We ran scalar-relativistic LDA on a neutral Na atom interacting with a neutral Br atom in vacuum (lowest-lying state found, unrestricted orbitals) (remark: unlike r2SCAN's) and found that its net number of unpaired electrons at 0.3 Å is 0.00.
We ran scalar-relativistic r2SCAN on a neutral S atom interacting with a neutral Ge atom in vacuum (lowest-lying state found, unrestricted orbitals) and found that its net number of unpaired electrons at 0.5 Å is 2, its net number of unpaired electrons at 0.6 Å is 2, its net number of unpaired electrons at 0.7 Å is 0.00, its net number of unpaired electrons at 0.8 Å is 0.00, its net number of unpaired electrons at 0.9 Å is 0.00 and its net number of unpaired electrons at 1 Å is 0.00.
When a neutral Ar atom interacting with a neutral Zr atom in vacuum (lowest-lying state found, unrestricted orbitals) is calculated with scalar-relativistic LDA (remark: unlike r2SCAN's), the net number of unpaired electrons at 1 Å is 0.00, the net number of unpaired electrons at 1.2 Å is 2, the net number of unpaired electrons at 1.3 Å is 2, the net number of unpaired electrons at 1.4 Å is 2, the net number of unpaired electrons at 1.5 Å is 2 and the net number of unpaired electrons at 2.2 Å is 2.
When a neutral Sc atom interacting with a neutral Tl atom in vacuum (lowest-lying state found, unrestricted orbitals) is calculated with scalar-relativistic r2SCAN, the net number of unpaired electrons at 0.7 Å is 4, the net number of unpaired electrons at 0.8 Å is 4, the net number of unpaired electrons at 0.9 Å is 4, the net number of unpaired electrons at 1 Å is 2, the net number of unpaired electrons at 1.1 Å is 2 and the net number of unpaired electrons at 1.2 Å is 4.
We ran scalar-relativistic MP2 on a neutral H atom interacting with a neutral In atom in vacuum (lowest-lying state found, unrestricted orbitals) (remark: unlike r2SCAN's) and found that its net number of unpaired electrons at 0.8 Å is 0.00.
When a neutral Kr atom interacting with a neutral Bi atom in vacuum (lowest-lying state found, unrestricted orbitals) is calculated with scalar-relativistic r2SCAN, the net number of unpaired electrons at 1.4 Å is 1, the net number of unpaired electrons at 1.5 Å is 1, the net number of unpaired electrons at 1.6 Å is 1, the net number of unpaired electrons at 1.8 Å is 1, the net number of unpaired electrons at 2 Å is 1 and the net number of unpaired electrons at 2.2 Å is 1.
We ran scalar-relativistic PBE0 on an isolated pair of neutral F and Zr atoms (lowest electronic state found, spin-unrestricted) (remark: unlike r2SCAN's) and found that its net number of unpaired electrons at 1.2 Å is 1, its net number of unpaired electrons at 1.5 Å is 1 and its net number of unpaired electrons at 1.6 Å is 1.
We ran scalar-relativistic Hartree-Fock on a neutral Ge atom interacting with a neutral Kr atom in vacuum (lowest-lying state found, unrestricted orbitals) (remark: unlike r2SCAN's) and found that its net number of unpaired electrons at 0.5 Å is 4.
We ran scalar-relativistic ωB97M-V on a neutral Be atom interacting with a neutral Ni atom in vacuum (lowest-lying state found, unrestricted orbitals) (remark: unlike r2SCAN's) and found that its net number of unpaired electrons at 0.2 Å is 0.00, its net number of unpaired electrons at 0.25 Å is 0.00, its net number of unpaired electrons at 0.3 Å is 0.00, its net number of unpaired electrons at 0.35 Å is 0.00, its net number of unpaired electrons at 0.4 Å is 0.00 and its net number of unpaired electrons at 0.45 Å is 0.00.
We ran scalar-relativistic MP2 on a neutral I atom interacting with a neutral Ta atom in vacuum (lowest-lying state found, unrestricted orbitals) (remark: less sure, as one determinant describes the pair poorly; unlike r2SCAN's) and found that its net number of unpaired electrons at 2 Å is 2.
We ran scalar-relativistic PBE0 on a neutral Be atom interacting with a neutral Ba atom in vacuum (lowest-lying state found, unrestricted orbitals) (remark: unlike r2SCAN's) and found that its net number of unpaired electrons at 0.2 Å is 2.
When a neutral V atom interacting with a neutral I atom in vacuum (lowest-lying state found, unrestricted orbitals) is calculated with scalar-relativistic r2SCAN, the net number of unpaired electrons at 1.5 Å is 4, the net number of unpaired electrons at 1.6 Å is 4, the net number of unpaired electrons at 1.8 Å is 4, the net number of unpaired electrons at 2 Å is 4 and the net number of unpaired electrons at 2.2 Å is 4.
When an isolated pair of neutral Mg and Ni atoms (lowest electronic state found, spin-unrestricted) is calculated with scalar-relativistic r2SCAN, the net number of unpaired electrons at 2.2 Å is 2.
We ran scalar-relativistic CCSD(T) on a neutral Ar atom interacting with a neutral W atom in vacuum (lowest-lying state found, unrestricted orbitals) (remark: unlike r2SCAN's) and found that its net number of unpaired electrons at 1.2 Å is 0.00 and its net number of unpaired electrons at 2.2 Å is 4.
When a neutral Li atom interacting with a neutral Mn atom in vacuum (lowest-lying state found, unrestricted orbitals) is calculated with scalar-relativistic LDA (remark: unlike r2SCAN's), the net number of unpaired electrons at 0.45 Å is 2, the net number of unpaired electrons at 0.5 Å is 2, the net number of unpaired electrons at 0.6 Å is 2, the net number of unpaired electrons at 0.7 Å is 2, the net number of unpaired electrons at 0.8 Å is 2 and the net number of unpaired electrons at 0.9 Å is 2.
When a neutral N atom interacting with a neutral In atom in vacuum (lowest-lying state found, unrestricted orbitals) is calculated with scalar-relativistic Hartree-Fock (remark: unlike r2SCAN's), the net number of unpaired electrons at 1.5 Å is 2.
When a neutral Al atom interacting with a neutral S atom in vacuum (lowest-lying state found, unrestricted orbitals) is calculated with scalar-relativistic r2SCAN, the net number of unpaired electrons at 0.125 Å is 1, the net number of unpaired electrons at 0.15 Å is 1, the net number of unpaired electrons at 0.2 Å is 1, the net number of unpaired electrons at 0.25 Å is 1, the net number of unpaired electrons at 0.35 Å is 3 and the net number of unpaired electrons at 0.4 Å is 3.
When a neutral Si atom interacting with a neutral V atom in vacuum (lowest-lying state found, unrestricted orbitals) is calculated with scalar-relativistic r2SCAN (remark: spin-contaminated, so the true ground state's may differ), the net number of unpaired electrons at 0.8 Å is 3, the net number of unpaired electrons at 1.8 Å is 3 and the net number of unpaired electrons at 2 Å is 3.
We ran scalar-relativistic MP2 on a neutral V atom interacting with a neutral Pt atom in vacuum (lowest-lying state found, unrestricted orbitals) (remark: less sure, as one determinant describes the pair poorly; unlike r2SCAN's) and found that its net number of unpaired electrons at 1.8 Å is 1.
When an isolated pair of neutral I and Au atoms (lowest electronic state found, spin-unrestricted) is calculated with scalar-relativistic CCSD(T) (remark: unlike r2SCAN's), the net number of unpaired electrons at 0.6 Å is 2, the net number of unpaired electrons at 0.7 Å is 2 and the net number of unpaired electrons at 0.9 Å is 2.
We ran scalar-relativistic r2SCAN on a neutral Te atom interacting with a neutral Xe atom in vacuum (lowest-lying state found, unrestricted orbitals) and found that its net number of unpaired electrons at 1.1 Å is 0.00, its net number of unpaired electrons at 1.2 Å is 0.00, its net number of unpaired electrons at 1.3 Å is 0.00, its net number of unpaired electrons at 1.4 Å is 0.00, its net number of unpaired electrons at 1.5 Å is 0.00 and its net number of unpaired electrons at 1.6 Å is 0.00.
When a neutral Li atom interacting with a neutral Sb atom in vacuum (lowest-lying state found, unrestricted orbitals) is calculated with scalar-relativistic Hartree-Fock (remark: unlike r2SCAN's), the net number of unpaired electrons at 1.5 Å is 2.
When a neutral Sr atom interacting with a neutral Ru atom in vacuum (lowest-lying state found, unrestricted orbitals) is calculated with scalar-relativistic r2SCAN (remark: the basis may hold a barely bound electron too tightly; spin-contaminated, so the true ground state's may differ), the net number of unpaired electrons at 0.4 Å is 0.00.
When a neutral H atom interacting with a neutral Ca atom in vacuum (lowest-lying state found, unrestricted orbitals) is calculated with scalar-relativistic ωB97M-V (remark: unlike r2SCAN's), the net number of unpaired electrons at 0.125 Å is 1.
We ran scalar-relativistic r2SCAN on an isolated pair of neutral Rb and Ru atoms (lowest electronic state found, spin-unrestricted) and found that its net number of unpaired electrons at 0.3 Å is 1, its net number of unpaired electrons at 0.4 Å is 1, its net number of unpaired electrons at 0.45 Å is 1, its net number of unpaired electrons at 0.5 Å is 1, its net number of unpaired electrons at 0.6 Å is 1 and its net number of unpaired electrons at 0.7 Å is 1.
We ran scalar-relativistic r2SCAN on a neutral Ru atom interacting with a neutral Sn atom in vacuum (lowest-lying state found, unrestricted orbitals) and found that its net number of unpaired electrons at 1.5 Å is 0.00, its net number of unpaired electrons at 1.8 Å is 2, its net number of unpaired electrons at 2 Å is 2 and its net number of unpaired electrons at 2.2 Å is 2.
When an isolated pair of neutral Cd and In atoms (lowest electronic state found, spin-unrestricted) is calculated with scalar-relativistic r2SCAN, the net number of unpaired electrons at 0.9 Å is 1, the net number of unpaired electrons at 1 Å is 1, the net number of unpaired electrons at 1.1 Å is 1, the net number of unpaired electrons at 1.2 Å is 3, the net number of unpaired electrons at 1.3 Å is 3 and the net number of unpaired electrons at 1.4 Å is 3.
We ran scalar-relativistic PBE0 on a neutral K atom interacting with a neutral Ge atom in vacuum (lowest-lying state found, unrestricted orbitals) (remark: unlike r2SCAN's) and found that its net number of unpaired electrons at 0.3 Å is 1.
When a neutral Tc atom interacting with a neutral Hf atom in vacuum (lowest-lying state found, unrestricted orbitals) is calculated with scalar-relativistic r2SCAN, the net number of unpaired electrons at 0.8 Å is 1, the net number of unpaired electrons at 0.9 Å is 1, the net number of unpaired electrons at 1 Å is 1, the net number of unpaired electrons at 1.1 Å is 1, the net number of unpaired electrons at 1.2 Å is 1 and the net number of unpaired electrons at 1.3 Å is 1.
We ran scalar-relativistic Hartree-Fock on a system of two uncharged Ag atoms in free space (lowest-lying state found, unrestricted orbitals) (remark: unlike r2SCAN's) and found that its net number of unpaired electrons at 1.1 Å is 4 and its net number of unpaired electrons at 1.3 Å is 2.
We ran scalar-relativistic r2SCAN on a neutral N atom interacting with a neutral Bi atom in vacuum (lowest-lying state found, unrestricted orbitals) and found that its net number of unpaired electrons at 1.1 Å is 0.00, its net number of unpaired electrons at 1.2 Å is 0.00, its net number of unpaired electrons at 1.3 Å is 0.00, its net number of unpaired electrons at 1.4 Å is 0.00, its net number of unpaired electrons at 1.5 Å is 0.00 and its net number of unpaired electrons at 1.6 Å is 0.00.
When a neutral Ag atom interacting with a neutral Te atom in vacuum (lowest-lying state found, unrestricted orbitals) is calculated with scalar-relativistic r2SCAN, the net number of unpaired electrons at 2.4 Å is 1.